InGaZnO₄ with an amorphous structure, O atom (neighbours Zn at 1.95 Å (which has 6 O), Ga at 1.95 Å (6 O), Zn at 2.00 Å (5 O), In at 2.17 Å (7 O)), defect-free, quenched sample 7; r2SCAN ΔSCF (remark: not checked against measurements; a learned potential made the glass); ΔE_B(O 1s) with respect to the pristine-film O average -0.80 eV